Simulation summary

We ran r2SCAN+D3(BJ) on a sheet of Sr2FeO3Br (P4/nmm, No. 129) (2L) and found that its magnetization M is 0.70 μB/atom.
When Ga5N2P2As (Imm2) is calculated with LDA (remark: doubtful: it includes the strain energy of another functional's geometry), the formation energy is -0.35 eV atom⁻¹.
When a neutral Ba-on-Sr antisite (Ba_Sr) in Ba2SrAg2 (P4/mbm, No. 127) (30-atom supercell, elemental reference states) is calculated with r²SCAN, the formation energy is 0.06 eV.
When In incorporated on the Zn sublattice (In_Zn) in NaLiZnO2 (P3m1, No. 156) (sublattice concentration 1/9) is calculated with HSE06, the calculated largest Eg near the Fermi energy is 2.813 eV and the calculated electronic gap between occupied and empty levels is 0.000 eV.
When a neutral Ge-on-Ga antisite (Ge_Ga) in ZnGa2GeO6 (P-3m1, No. 164) (40-atom supercell, elemental reference states) is calculated with r2SCAN+D3(BJ), the formation energy is 1.97 eV.
We ran r2SCAN-L on Cu3AlTe4 (I-42m, No. 121) and found that its average DOS within approximately ±0.4 eV of the Fermi level is 0.589 states/eV per atom.
We ran PBEsol on Lu incorporated on the Sc sublattice (Lu_Sc) in BaSc2Ni9 (R-3m, No. 166) (dopant: Lu, 25%) (remark: doubtful) and found that its total spin magnetic moment of the cell is 1.276 Bohr magnetons.
We ran PBEsol on Ba incorporated on the Ca sublattice (Ba_Ca) in SrCaInN (Cmcm, No. 63) (sublattice concentration 1/8) and found that its average DOS within approximately ±0.4 eV of the Fermi level is 0.378 states/eV per atom.
When a neutral missing Ba atom (V_Ba) in Ba2Ag3Al4Sn (P-4m2, No. 115) (30-site supercell) is calculated with HSE06, the average DOS within approximately ±0.4 eV of the Fermi level is 0.461 states/eV per atom.
We ran PBEsol on a (100) film of PdAg4Sn (≈9-Å-thick layer with the outermost Ag substituted by Ni, indices in the ordered crystal's lattice basis) and found that its mean NN distance is 2.575 angstrom, its separation of the outermost nuclei along the surface normal is 5.579 angstrom and its shortest interatomic distance between a substituted site and the remainder of the film is 2.560 angstrom.
When a neutral K-on-Pb antisite (K_Pb) in KPbP (P6_3mc, No. 186) (24-site supercell) is calculated with r²SCAN, the avg. 1NN radial relaxation around the defect (+ outward, − inward) is 0.148 angstrom and the largest displacement of a host atom is 0.211 angstrom.
When a (10-10) film of PtAg5 (about 13 Å thick ({11-20} on the underlying hexagonal axes), with Hg for the outermost Ag) is calculated with HSE06, the average DOS within approximately ±0.2 eV of the Fermi level is 0.243 states/eV per atom.